Ta₅Pd (space group Cmmm) | PBEsol | electronic density of states near the Fermi level (within about 0.4 eV) 0.898 states/eV per atom
calcite-type titanium borate, Zr-on-Ti substitution (Zr_Ti), 1 in 8 | HSE06 | electronic density of states near the Fermi level (within about 0.4 eV) 0.041 states/eV per atom | DOS spin polarization near EF 91.66 % | net spin magnetic moment per cell 8 Bohr magnetons | largest atomic spin magnetic moment 1.475 Bohr magnetons
BaAlP₂O₈ (space group P3̄m1) | HISS+SOC | electronic density of states near the Fermi level (within about 0.4 eV) 0.431 states/eV per atom
Sc2Pd2Pb (space group P4/mbm), Al substituting for Pb, 1 in 6 | r2SCAN+SOC | electronic density of states near the Fermi level (within about 0.4 eV) 0.533 states/eV per atom